BaCo3O6 [Cmcm], double counting: fixed, kelvin: 600 | PBEsol+DMFT at 600 K with a fixed double counting, paramagnetic | DMFT bandgap E_g in the PM phase: 0.0 eV | effective mass enhancement from dynamical mean-field theory: 1.5 | Sommerfeld constant per formula unit calculated within DMFT: 33.2 mJ/(mol K²) | maximum persistent local moment μ_loc (one Cartesian component, paramagnetic DMFT): 0.3 Bohr magnetons | largest DMFT instantaneous on-site magnetic moment (z component): 1.25 Bohr magnetons
Ni3S4 [Fd-3m], double counting: fixed, kelvin: 600 | PBEsol+DMFT at 600 K with a fixed double counting, paramagnetic | DMFT bandgap E_g in the PM phase: 0.0 eV | effective mass enhancement from dynamical mean-field theory: 1.3 | Sommerfeld constant per formula unit calculated within DMFT: 13.8 mJ/(mol K²) | maximum persistent local moment μ_loc (one Cartesian component, paramagnetic DMFT): 0.1 Bohr magnetons | largest DMFT instantaneous on-site magnetic moment (z component): 1.12 Bohr magnetons
Ba4CoO5 [P4/nmm], double counting: following, kelvin: 600 | PBEsol+DMFT at 600 K, paramagnetic | DMFT bandgap E_g in the PM phase: 2.4 eV | maximum persistent local moment μ_loc (one Cartesian component, paramagnetic DMFT): 2.9 Bohr magnetons | largest DMFT instantaneous on-site magnetic moment (z component): 2.90 Bohr magnetons
I6Tl3V [R3], u: 6.5, double counting: following, kelvin: 600 | PBEsol+DMFT at 600 K with U = 6.5 eV, paramagnetic | DMFT bandgap E_g in the PM phase: 0.4 eV | maximum persistent local moment μ_loc (one Cartesian component, paramagnetic DMFT): 2.2 Bohr magnetons | largest DMFT instantaneous on-site magnetic moment (z component): 2.45 Bohr magnetons